Ca2BN2Cl (space group Pnma) by DFT-r2SCAN => mh* along a 1.6 mₑ, effective hole mass along the crystallographic c axis 5.7 mₑ, m*h,b 6.9 mₑ
CH4EuNaO7P2 (space group P21/c) by r2SCAN+rVV10 => hole effective mass at 10 degrees from the crystallographic c direction 31 mₑ, mh at 10° to the (100) plane normal 39 mₑ
OsSbSe (space group P2_1/c) by DFT-r2SCAN => m*h,b 0.63 mₑ, mh at 4° to the (100) plane normal 1.1 mₑ, hole effective mass at 4 degrees from the crystallographic c direction 1.9 mₑ
AmTaF7 (space group P21/m) by DFT-r2SCAN => m*h,b 30 mₑ
CuInSiS4 (space group I-4) by DFT-r2SCAN => hole effective mass in the ab plane 2.2 mₑ, effective hole mass along the crystallographic c axis 1.6 mₑ
In2Sn2Se5 (space group C2/m) by r2SCAN+rVV10 => hole band mass in a direction inclined at 11° to [100] 0.32 mₑ, m*h,b 1.2 mₑ, hole effective mass at 11° from the normal to the ab plane 4.6 mₑ
KCaHF2 (space group P4/mmm) by DFT-r2SCAN => hole effective mass in the ab plane 5.3 mₑ, effective hole mass along the crystallographic c axis 0.57 mₑ
Li3PaBr8 (space group R-3m) by r2SCAN+rVV10 => hole effective mass in the ab plane 6.3 mₑ, effective hole mass along the crystallographic c axis 1.7 mₑ
Ga2Po5 (space group I4/m) by r2SCAN+rVV10 => hole effective mass in the ab plane 0.25 mₑ, effective hole mass along the crystallographic c axis 1.6 mₑ
SrYAgS3 (space group P2_1/m) by DFT-r2SCAN => m*h,b 0.44 mₑ, mh at 2° to the (100) plane normal 4.8 mₑ, hole effective mass at 2 degrees from the crystallographic c direction 22 mₑ
RbSrTiF6 (space group Imma) by r2SCAN+U => mh* along a 31 mₑ
BaZrO3 (space group I4/mcm) by DFT-r2SCAN => hole effective mass in the ab plane 2.1 mₑ, effective hole mass along the crystallographic c axis 1.9 mₑ
LiCm2RuO6 (space group P2_1/c) by DFT-r2SCAN => m*h,b 2.9 mₑ, hole band mass in a direction inclined at 5° to [100] 3.6 mₑ, hole effective mass at 5° from the normal to the ab plane 4.1 mₑ
RbMgHF2 (space group P4/mmm) by DFT-r2SCAN => hole effective mass in the ab plane 2.4 mₑ, effective hole mass along the crystallographic c axis 2.2 mₑ
CsH2PO3Se (space group Cm) by DFT-r2SCAN => hole band mass in a direction inclined at 2° to [100] 3.3 mₑ, m*h,b 3.8 mₑ, hole effective mass at 2° from the normal to the ab plane 29 mₑ
SrErCuTe3 (space group Cmcm) by r2SCAN+rVV10 => mh* along a 0.37 mₑ, effective hole mass along the crystallographic c axis 0.52 mₑ, m*h,b 1.1 mₑ
Sr7TiN6 (space group Pbcn) by DFT-r2SCAN => mh* along a 5.9 mₑ, effective hole mass along the crystallographic c axis 11 mₑ, m*h,b 21 mₑ
Cd3O2 (space group Cc) by DFT-r2SCAN => hole effective mass at 9° from the normal to the ab plane 0.26 mₑ, hole band mass in a direction inclined at 9° to [100] 0.88 mₑ, m*h,b 2.1 mₑ
Nb8O3(PO4)(P2O7)7 (space group P1) by DFT-r2SCAN => mh* along a 3.1 mₑ, effective hole mass mh parallel to [01−1] 15 mₑ
CeS3 (space group P21/m) by r2SCAN+rVV10 => hole band mass in a direction inclined at 2° to [100] 1.2 mₑ, m*h,b 2.6 mₑ, hole effective mass at 2° from the normal to the ab plane 25 mₑ
Na2CaP2S6·8H2O (space group C2/c) by r2SCAN+rVV10 => effective hole mass mh parallel to [101] 3.6 mₑ, hole effective mass along a direction 2° from [10−1] 12 mₑ, m*h,b 20 mₑ
K2RuCl4F2 (space group C2/m) by DFT-r2SCAN => m*h,b 1.6 mₑ
RbAgC2 (space group P4/mmm) by DFT-r2SCAN => hole effective mass in the ab plane 3.1 mₑ, effective hole mass along the crystallographic c axis 0.52 mₑ
Na2Li2ZrO4 (space group C2/m) by DFT-r2SCAN => m*h,b 1.3 mₑ, hole effective mass at 7° from the normal to the ab plane 2.6 mₑ
CsGdSeS (space group P-6m2) by r2SCAN+rVV10 => hole effective mass in the ab plane 0.79 mₑ
CsZn2AsH2 (space group Cmcm) by DFT-r2SCAN => mh* along a 0.56 mₑ, effective hole mass along the crystallographic c axis 2.0 mₑ, m*h,b 27 mₑ
CsK3Cu2As2 (space group Pm) by r2SCAN+rVV10 => hole band mass in a direction inclined at 5° to [100] 3.1 mₑ, m*h,b 3.4 mₑ, hole effective mass at 5° from the normal to the ab plane 17 mₑ
AgCuIn10S16 (space group P-4m2) by DFT-r2SCAN => hole effective mass in the ab plane 1.4 mₑ, effective hole mass along the crystallographic c axis 12 mₑ
C14H12Br2O2 (space group C2/c) by r2SCAN+rVV10 => hole band mass in a direction inclined at 6° to [100] 5.0 mₑ, m*h,b 11 mₑ, hole effective mass at 6° from the normal to the ab plane 20 mₑ
ZnGaF5 (space group Immm) by DFT-r2SCAN => effective hole mass along the crystallographic c axis 1.3 mₑ, mh* along a 2.3 mₑ, m*h,b 4.8 mₑ
Na3PaO4 (space group Cmmm) by DFT-r2SCAN => m*h,b 1.5 mₑ, effective hole mass along the crystallographic c axis 4.4 mₑ, mh* along a 5.1 mₑ
C14H10O2 (space group P-1) by r2SCAN+rVV10 => hole effective mass along a direction 15° from [011] 5.7 mₑ, hole effective mass along a direction 13° from [01−1] 10 mₑ